Calculated properties

With HSE06, we obtain for oxygen vacancy near the Al2SiO5/GaN(0001) interface (d = 1.1 Å into a-Al2SiO5 from interface 2 (GaN N face (000-1) / Al2SiO5), site bonded to 2×Al + 1×Si) (remark: one site in one model; this method missed its lab check) an isotropic Al-27 hyperfine coupling of the atom with the most spin (charge state +1) of 155.6 MHz.